DFT results

Calculations on RhAl in Pm-3m, cubic (0.2 at.% Rh-rich) with RPBE + dilute-defect thermodynamics (remark: the same calculation in r2SCAN missed its lab check on diffusion in compounds; a lower path may exist) yield an effective activation energy at 300 °C of diffusion by the Al interstitial, formation plus migration of 8.11 eV.